Calculated properties

AlCo₃Mn₂ in Cmmm
functional: r2SCAN meta-GGA
heat of formation: -0.23 eV/atom

lithium nitrate in P6₃22
functional: r2SCAN meta-GGA
G-modulus: 15 GPa
elastic modulus (E): 41 GPa

Bi₂AgTe₄ in Cm
functional: r2SCAN+rVV10
ρ: 7.79 g/cc
decomposition energy ΔEd (compound minus competing phases): 15 meV atom⁻¹
energy of cohesion: 2.80 eV/atom
density of states at the Fermi level: 0.21 per eV per atom

CrCoF₇ in I-4
functional: derived from the RPA on the spins' coupling (on r2SCAN+U's orbitals)
energy gain of the best antiparallel spin arrangement over parallel alignment in the random phase approximation: 60 meV per magnetic atom

potassium oxide in Fd-3m
functional: DD-RSH-CAM
calculated Eg^dir − Eg (DD-RSH-CAM): 0.00 eV

GeMo₂N₄ in I-4m2
functional: r2SCAN meta-GGA
ρ: 7.61 g/cc
decomposition energy ΔEd (compound minus competing phases): 135 meV atom⁻¹
energy of cohesion: 5.19 eV/atom
density of states at the Fermi level: 0.11 per eV per atom

ReAlO₄ in C2/m
functional: HSE06 hybrid DFT
largest local moment: 0.41 Bohr magnetons
μ_0M_s: 0.00 T

IrAsO₅ in P-1
functional: r2SCAN+rVV10
largest local moment: 0.60 Bohr magnetons
μ_0M_s: 0.00 T
absolute spin polarisation at the Fermi level: 0.00 %
energy change from FM to the most stable non-FM ordering: -50 meV per magnetic atom

tungsten dioxide in P2₁/c
functional: r2SCAN+U
ρ: 9.97 g/cc
decomposition energy ΔEd (compound minus competing phases): 153 meV atom⁻¹
experiment: density 10.82 g/cm³ (monoclinic, X-ray density)

MnB₂O₄ in Pbcn
functional: r2SCAN+U+rVV10
magnetic moment: 0.00 μ_B/atom

SnPd₉Ir₂Co₈ in P4/mmm
functional: r2SCAN meta-GGA
remark: the magnetic order is undecided
magnetic moment: 0.00 μ_B/atom

Pb₂F₃ in Pmc2₁
functional: r2SCAN+rVV10
magnetic moment: 0.00 μ_B/atom

Nb₂RuO₆ in Pbcn
functional: r2SCAN+U
ρ: 6.22 g/cc
decomposition energy ΔEd (compound minus competing phases): 27 meV atom⁻¹

SnCoNiO₅ in P-1
functional: r2SCAN+U+rVV10
largest local moment: 1.58 Bohr magnetons
μ_0M_s: 0.15 T

Mo₂ZnO₅ in P3m1
functional: r2SCAN+U
volume per atom: 11.0 A^3/atom

WHfBaO₆ in P-1
functional: r2SCAN meta-GGA
ρ: 7.52 g/cc
energy of cohesion: 6.84 eV/atom